Computed values

According to transition-state theory on r²SCAN+rVV10, Si(NCO)4 adsorbed on a full inhibitor layer of (dimethylamino)trimethylsilane (bound by SiMe3(NMe2) + H* → SiC3H9* + C2H7N; 0.7 per nm²) on methyl-functionalized amorphous SiO2 (model of SiOCH) with 2.8 Si-CH3/nm² and 1.4 OH/nm² (cell footprint 1.45 nm², gas pressure set to 10 Pa) (remark: not checked against measurements; one patch of a glass that a learned potential made; the slab may have a lower form; with estimated vibrations) has a common logarithm of the fraction of sites occupied by the intact molecule at equilibrium at 250 °C, disregarding reactions of -7.2.

At the transition-state theory on optB88-vdW//r²SCAN+rVV10 level, the reaction [C2H5S]* + Ru(tmm)(CO)3 → [C2H5S]Ru(tmm)(CO)2* + CO (Ru(tmm)(CO)3 = tricarbonyl(trimethylenemethane)ruthenium) at a full inhibitor layer of diethyl sulfide (bound by Et2S → C2H5S* + C2H5*; 2.2 per nm²) on clean (100)-oriented TiN surface (cell footprint 1.78 nm², gas pressure set to 10 Pa) (remark: not checked against measurements; other bonds change too; the separated products may be too high; with estimated vibrations) shows an Arrhenius activation energy for product desorption into the gas phase at 250 °C of 0.40 eV and a log10 of the rate coefficient for desorption of the gaseous product in s⁻¹ at 250 °C of 12.0.

At the transition-state theory on r²SCAN+rVV10 level, the reaction HfCl4 → HfCl3* + Cl* at a full inhibitor layer of (dimethylamino)dimethyl(3,3,3-trifluoropropyl)silane (bound by SiMe2(C2H4CF3)(NMe2) → SiC6H13NF3* + CH3*; 1.3 per nm²) on bare W(110) surface (cell footprint 1.48 nm², gas pressure set to 10 Pa) (remark: not checked against measurements; the inhibitors move aside, over an unknown barrier; the product can fall back, so it assumes a further step that takes 1 s; with estimated vibrations) shows a log10(r_net / s⁻¹) per site at 150 °C, competing reactions neglected of 0.5, a log10(r_net / s⁻¹) per site at 250 °C, competing reactions neglected of 0.5 and a log10(r_net / s⁻¹) per site at 350 °C, competing reactions neglected of 0.4.

According to ωB97M-V//r²SCAN+rVV10, tricarbonyl(trimethylenemethane)ruthenium adsorbed on m-HfO2(-111) with surface hydroxyls present as bridging OH (2.3 nm⁻²) and terminal OH (2.3 nm⁻²) (1.31 nm² surface unit cell) (remark: not checked against measurements) has an adsorption energy for molecular (undissociated) adsorption, negative if favorable of -0.95 eV.

According to transition-state theory on rev-vdW-DF2//r²SCAN+rVV10, tris(tert-butoxy)(hydroxy)silane adsorbed on a full inhibitor layer of butanethiol (bound by BuSH → C4H9S* + ½ H2; 5.9 per nm²) on bare Mo(110) (1.54 nm² cell, gas at 10 Pa) (remark: not checked against measurements; with estimated vibrations) has a common logarithm of the fraction of sites occupied by the intact molecule at equilibrium at 250 °C, disregarding reactions of -11.2.

According to r²SCAN+rVV10, the reaction O-[C4H12NSi]* + Ru(EtCp)2 → O-Ru(EtCp)* + [C4H12NSi]EtCp (Ru(EtCp)2 = bis(ethylcyclopentadienyl)ruthenium) at a full inhibitor layer of bis(dimethylamino)dimethylsilane (bound by SiMe2(NMe2)2 + H* → SiC4H12N* + C2H7N; 2.0 per nm²), less one molecule per cell, on amorphous MoO3 with 4.1 OH per nm² (a model of molybdenum's native oxide) (1.46 nm² cell) (remark: not checked against measurements; from a constrained structure, not a true saddle; its electronic state is in doubt; one patch of a glass that a learned potential made) has a transition-state energy relative to the separated reactants of 2.44 eV.

According to r²SCAN+rVV10, the reaction Ru(tmm)(CO)3 → Ru(tmm)(CO)2* + CO (Ru(tmm)(CO)3 = tricarbonyl(trimethylenemethane)ruthenium) on dimerized Si(100)-(2×1) slab bearing one OH per dimer along one side of the row and one H per dimer along the other (1.18 nm² surface unit cell) (remark: this method missed its lab check on barriers) has an activation energy from the adsorbed state of 1.73 eV and a transition-state energy relative to the separated reactants of 1.17 eV.

According to r²SCAN+rVV10, the reaction O-[C6H11]* + MoO2Cl2 → O-MoOCl2(O[C6H11])* at a full inhibitor layer of 3-hexyne (bound by hexyne + H* → C6H11*; 2.8 per nm²), less one molecule per cell, on OH-terminated wz-CoO(0001), 5.7 bridge-bonded OH per nm², a model for cobalt's native oxide (1.40 nm² surface unit cell) (remark: an unconfirmed saddle; its electronic state is in doubt) has a Bader charge on the reacting C atom in the transition state of 0.74 e and a Bader charge on the reacting Mo atom in the transition state of 2.31 e.

According to transition-state theory on rev-vdW-DF2//r²SCAN+rVV10, the reaction Ru(EtCp)2 → Ru(EtCp)* + EtCp* (Ru(EtCp)2 = bis(ethylcyclopentadienyl)ruthenium) on fluorine-functionalized amorphous Al2O3 at a coverage of 7.2 F/nm² (cell footprint 1.11 nm², gas pressure set to 10 Pa) (remark: this method missed its lab check on sticking probabilities; an unconfirmed saddle; crowded by its periodic images; one patch of a glass that a learned potential made; the product can fall back, so it assumes a further step that takes 1 s; the saddle may be that of another motion; the slab has a lower form; with estimated vibrations) has a log10(r_net / s⁻¹) per site at 150 °C, competing reactions neglected of -39.4, a log10(r_net / s⁻¹) per site at 250 °C, competing reactions neglected of -34.6, a log10(r_net / s⁻¹) per site at 350 °C, competing reactions neglected of -31.2 and a log10(r_net / s⁻¹) per site at 450 °C, competing reactions neglected of -28.8.

According to r²SCAN+rVV10, bis(ethylcyclopentadienyl)ruthenium adsorbed on a full inhibitor layer of butylphosphonic acid (bound by BuPO3H2 + OH* → PC4H10O3* + H2O; 3.8 per nm²) on native-oxide model for ruthenium consisting of a disordered RuO2 layer on Ru(0001) with 3.8 OH per square nanometre (1.57 nm² surface unit cell) (remark: not checked against measurements; one patch of a glass that a learned potential made) has an adsorption energy for molecular (undissociated) adsorption, negative if favorable of -0.92 eV.

According to rev-vdW-DF2//r²SCAN+rVV10, the reaction Ru(acac)3 → RuC15H21O6* (in which its C bonds to the surface's O; Ru(acac)3 = tris(acetylacetonato)ruthenium) on hydroxylated monoclinic ZrO2(-111), with 4.5 bridging OH per nm² (1.33 nm² cell) (remark: r2SCAN+rVV10 missed its lab check on barriers; crowded by its periodic images) has a transition-state energy relative to the separated reactants of -0.42 eV.

At the RPBE//r²SCAN+rVV10 level, the reaction Co(CO)3(NO) → Co(CO)3* + NO* on bare Ru(0001) surface (1.01 nm² surface unit cell) (remark: r2SCAN+rVV10 missed its lab check on barriers; the saddle may be that of another motion) shows an activation energy from the adsorbed state of 0.32 eV and a transition-state energy relative to the separated reactants of -1.08 eV.